First-principles data

[HSE] •Ga≡As3 defect near the HfO2/GaAs(110) interface, 1.0 Å into the GaAs from interface 2, the lower (110) face of GaAs against HfO2, total charge 0, reaction: Ga• + HF → Ga-F + H (remark: one path at one site in one model; the released atom ends up bonded, not free; not checked against measurements): initial-state energy relative to the isolated neutral dangling bond and gas-phase HF = 0.24 eV, energy of the final state with respect to the neutral dangling bond plus free HF = -0.59 eV, total-energy change from separated reactants to separated products = 0.60 eV
[RPBE] near-interface Si dangling bond with three C back-bonds at nitrided SiO2 on polar-face 4H-SiC, 0.7 Å into the 4H-SiC from interface 1, the Si face, (0001), of 4H-SiC against nitrided SiO2, total charge 0, reaction: Si• + HF → Si-F + H (remark: one path at one site in one model; the reactants have a lower arrangement; not checked against measurements): initial-state energy relative to the isolated neutral dangling bond and gas-phase HF = 0.53 eV
[HISS] Si dangling bond backed by two O and one Si near the SiO2/Si(110) interface, 1.4 Å into the amorphous SiO2 from interface 1, total charge 0, reaction: Si• + HF → Si-F + H (remark: one path at one site in one model; the released atom ends up bonded, not free; not checked against measurements): initial-state energy relative to the isolated neutral dangling bond and gas-phase HF = 0.01 eV, energy of the final state with respect to the neutral dangling bond plus free HF = -1.15 eV, total-energy change from separated reactants to separated products = -0.74 eV
[HISS] Si dangling bond (back-bonded to two Ge and one Si) near the HfO2/SiO2/Si0.75Ge0.25(001) interface with Si0.75Ge0.25 strained to Si, 0.6 Å into the Si0.75Ge0.25 from interface 4, the lower (001) face of Si0.75Ge0.25 against SiO2, total charge 0, reaction: Si• + HF → Si-F + H (remark: one path at one site in one model; the released atom ends up bonded, not free; not checked against measurements): initial-state energy relative to the isolated neutral dangling bond and gas-phase HF = -0.07 eV, energy of the final state with respect to the neutral dangling bond plus free HF = -0.02 eV, total-energy change from separated reactants to separated products = 0.46 eV
[r²SCAN] Si dangling bond back-bonded to two Si and one O near the interface of the HfO2/SiO2/Si(001) stack, 0.6 Å into the Si from interface 1, the upper (001) face of Si against SiO2, total charge 0, reaction: Si• + HF → Si-F + H (remark: one path at one site in one model; the released atom ends up bonded, not free; not checked against measurements): initial-state energy relative to the isolated neutral dangling bond and gas-phase HF = -1.01 eV, apparent reaction barrier measured from the isolated neutral dangling bond and gaseous HF = 0.72 eV, energy of the final state with respect to the neutral dangling bond plus free HF = -1.00 eV, total-energy change from separated reactants to separated products = -0.13 eV
[r²SCAN+rVV10] Si•(Si₂Ge) dangling bond near the SiO2/Si0.5Ge0.5(001) interface with the Si0.5Ge0.5 held to the Si in-plane lattice, 0.8 Å into the Si0.5Ge0.5 from interface 2, total charge 0, reaction: Si• + HF → Si-F + H (remark: one path at one site in one model; the released atom ends up bonded, not free; not checked against measurements): initial-state energy relative to the isolated neutral dangling bond and gas-phase HF = -0.27 eV, apparent reaction barrier measured from the isolated neutral dangling bond and gaseous HF = 0.95 eV, energy of the final state with respect to the neutral dangling bond plus free HF = -1.13 eV, total-energy change from separated reactants to separated products = 0.25 eV
[LC-ωPBE] Si dangling bond back-bonded to three O atoms near the interface of SiO2 on Si0.75Ge0.25(001) strained to Si, 3.6 Å into the amorphous SiO2 from interface 2, total charge 0, reaction: Si• + HF → Si-F + H (remark: one path at one site in one model; the released atom ends up bonded, not free; not checked against measurements): initial-state energy relative to the isolated neutral dangling bond and gas-phase HF = -0.29 eV, apparent reaction barrier measured from the isolated neutral dangling bond and gaseous HF = 0.79 eV, total-energy change from separated reactants to separated products = -1.07 eV
[RPBE] a Si dangling bond (backed by three N) near the interface of Si3N4 on the polar faces of Al0.25Ga0.75N, 5.1 Å into the amorphous Si3N4 from interface 2, the N face, (000-1), of Al0.25Ga0.75N against Si3N4, total charge 0, reaction: Si• + HF → Si-F + H (remark: one path at one site in one model; the start was held apart, and is no minimum; the path dips below its start; not checked against measurements): initial-state energy relative to the isolated neutral dangling bond and gas-phase HF = 0.39 eV
[r²SCAN] dangling bond of N3≡Si• type near the Si3N4 interface with both polar faces of GaN, 5.1 Å into the amorphous Si3N4 from interface 2, the N face, (000-1), of GaN against Si3N4, total charge 0, reaction: Si• + HF → Si-F + H (remark: one path at one site in one model; the start was held apart, and is no minimum; the path dips below its start; not checked against measurements): initial-state energy relative to the isolated neutral dangling bond and gas-phase HF = -0.34 eV
[r²SCAN+rVV10] dangling bond of C3≡Si• type near the Al2O3/4H-SiC(0001) interface, 0.8 Å into the 4H-SiC from interface 1, the Si face, (0001), of 4H-SiC against Al2O3, total charge 0, reaction: Si• + HF → Si-F + H (remark: one path at one site in one model; not checked against measurements): initial-state energy relative to the isolated neutral dangling bond and gas-phase HF = -0.63 eV, energy of the final state with respect to the neutral dangling bond plus free HF = -0.50 eV, total-energy change from separated reactants to separated products = -0.83 eV
[LC-ωPBE] near-interfacial In DB backed by one O and two As in the HfO2/InAs(001) heterostructure (In-terminated substrate), 0.3 Å into the InAs from interface 1, the upper cation-terminated (001) face of InAs against HfO2, total charge 0, reaction: In• + HF → In-F + H (remark: one path at one site in one model; the start was held apart, and is no minimum; the released atom ends up bonded, not free; the path dips below its start; not checked against measurements): initial-state energy relative to the isolated neutral dangling bond and gas-phase HF = -0.04 eV
[r²SCAN] (001) silicon with a Si2N2O overlayer, Si dangling bond (backed by three Si, a centre of the Pb family) near the interface, 0.8 Å into the Si from interface 1, total charge 0, reaction: Si• + HF → Si-F + H (remark: one path at one site in one model; the released atom ends up bonded, not free; an end point may not be fully relaxed; the path dips below its start; not checked against measurements): initial-state energy relative to the isolated neutral dangling bond and gas-phase HF = 0.22 eV
[LC-ωPBE] Ge3≡Ge• dangling bond near the SiO2/Ge(001) interface, 0.7 Å into the Ge from interface 1, total charge 0, reaction: Ge• + HF → Ge-F + H (remark: one path at one site in one model; the released atom ends up bonded, not free; an end point may not be fully relaxed; not checked against measurements): initial-state energy relative to the isolated neutral dangling bond and gas-phase HF = -0.06 eV, apparent reaction barrier measured from the isolated neutral dangling bond and gaseous HF = 1.84 eV, energy of the final state with respect to the neutral dangling bond plus free HF = 0.34 eV, total-energy change from separated reactants to separated products = 1.14 eV